Computed values

[r2SCAN meta-GGA] rhombohedral CdMgS6Zn4 (space group No. 160): calculated width of the largest electronic gap close to E_F = 2.198 eV, calculated gap between the highest occupied and lowest unoccupied levels = 2.198 eV
[HSE06 hybrid DFT] Ca2MgO3 (space group Immm): calculated width of the largest electronic gap close to E_F = 5.853 eV, calculated gap between the highest occupied and lowest unoccupied levels = 5.853 eV
[r2SCAN meta-GGA] Cd2Zn4S3Se3 (space group Cm): mean Zn–neighbor distance (4 nearest neighbors) = 2.407 Å
[MN15] SnO2 (space group Fd-3m): calculated bandgap = 5.42 eV [measured: SnO2 (P42/mnm): band gap = 3.7 eV (n-type)]